## ordered AlSb₀.₇₅As₀.₂₅ (P4̄3m)
DFT (PBEsol) results
empirically estimated Vickers hardness: 4.655 GPa
isotropic aggregate VP: 4.894 km s⁻¹
vt (polycrystal): 2.736 km s⁻¹
Debye temperature ΘD from the average sound velocity: 300.0 K